Crystal  Space group  Case  Method  Remark  Result
Rb4CuSi2O7  P-1  N substituting for O (site 3 of 4), 1 in 14  LDA  doubtful: the moment doesn't fit the electron count, so bands are partly filled on this k-mesh  net magnetic moment of the simulation cell (spin only) 2.809 μB; largest on-site spin moment 0.754 μB
Ca3Pd  Pnma  -  HSE  -  average DOS within approximately ±0.4 eV of the Fermi level 0.538 states/eV per atom